DFT results

- 3C-SiC in F-43m, Cl on C's site, charge +2, 1 unpaired electron, no free-carrier scattering, 1e20 defects/cm³: PBEsol (partly with r²SCAN force constants) + T-matrix and Boltzmann transport (remark: the same calculation in r2SCAN missed its lab check on dopants that give free carriers; the defect's scattering is probably a little low; leaves out scattering by the defect's spin or reorientation; from a small supercell, whose images affect the defect strongly) mean phonon-defect scattering rate τ⁻¹ at a frequency of 2 THz 0.22 ns⁻¹, mean phonon-defect scattering rate τ⁻¹ at a frequency of 3 THz 1.5 ns⁻¹, mean phonon-defect scattering rate τ⁻¹ at a frequency of 4 THz 8.7 ns⁻¹, mean phonon-defect scattering rate τ⁻¹ at a frequency of 6 THz 270 ns⁻¹, mean phonon-defect scattering rate τ⁻¹ at a frequency of 8 THz 140 ns⁻¹, mean phonon-defect scattering rate τ⁻¹ at a frequency of 12 THz 96 ns⁻¹
- B1 MgO, vanadium-on-magnesium substitution, charge +1, 2 unpaired electrons, no free-carrier scattering, 1e20 defects/cm³: PBEsol (partly with r²SCAN force constants) + T-matrix and Boltzmann transport (remark: the same calculation in r2SCAN missed its lab check on dopants that give free carriers; the defect's scattering is probably a little low; leaves out scattering by the defect's spin or reorientation; sensitive to a small gap between the defect's levels) mean phonon-defect scattering rate τ⁻¹ at a frequency of 2 THz 0.15 ns⁻¹, mean phonon-defect scattering rate τ⁻¹ at a frequency of 3 THz 0.74 ns⁻¹, mean phonon-defect scattering rate τ⁻¹ at a frequency of 4 THz 2.8 ns⁻¹, mean phonon-defect scattering rate τ⁻¹ at a frequency of 6 THz 41 ns⁻¹, mean phonon-defect scattering rate τ⁻¹ at a frequency of 8 THz 56 ns⁻¹, mean phonon-defect scattering rate τ⁻¹ at a frequency of 12 THz 90 ns⁻¹
- β-Ga2O3 in C2/m, Nb on Ga's site, octahedral Ga site, charge +1, 1 unpaired electron, no free-carrier scattering, 1e20 defects/cm³: PBEsol (partly with r²SCAN force constants) + T-matrix and Boltzmann transport (remark: the same calculation in r2SCAN missed its lab check on dopants that give free carriers; the defect's scattering is probably a little low; leaves out scattering by the defect's spin or reorientation) mean phonon-defect scattering rate τ⁻¹ at a frequency of 1.5 THz 0.81 ns⁻¹, mean phonon-defect scattering rate τ⁻¹ at a frequency of 2 THz 5.4 ns⁻¹, mean phonon-defect scattering rate τ⁻¹ at a frequency of 3 THz 53 ns⁻¹, mean phonon-defect scattering rate τ⁻¹ at a frequency of 4 THz 42 ns⁻¹, mean phonon-defect scattering rate τ⁻¹ at a frequency of 6 THz 32 ns⁻¹
- rutile SnO2 in P42/mnm, interstitial Li, charge +1, no free-carrier scattering, 1e20 defects/cm³: PBEsol (partly with r²SCAN force constants) + T-matrix and Boltzmann transport (remark: the same calculation in r2SCAN missed its lab check on dopants that give free carriers; the defect's scattering is probably a little low) mean phonon-defect scattering rate τ⁻¹ at a frequency of 1.5 THz 0.90 ns⁻¹, mean phonon-defect scattering rate τ⁻¹ at a frequency of 2 THz 4.8 ns⁻¹, mean phonon-defect scattering rate τ⁻¹ at a frequency of 3 THz 29 ns⁻¹, mean phonon-defect scattering rate τ⁻¹ at a frequency of 4 THz 26 ns⁻¹, mean phonon-defect scattering rate τ⁻¹ at a frequency of 6 THz 37 ns⁻¹, mean phonon-defect scattering rate τ⁻¹ at a frequency of 8 THz 85 ns⁻¹